TlSc3B in Pm-3m, structure optimized with r2SCAN
functional: LAK + Boltzmann transport with a constant mean free path
remark: the same calculation in r2SCAN missed its lab check
Hall carrier concentration n_H at 295 K (from the magnitude of the mean R_H): 1.14 ×10²² cm⁻³
Hall mobility per nanometre of carrier mean free path (T = 295 K): 2.94 cm²/Vs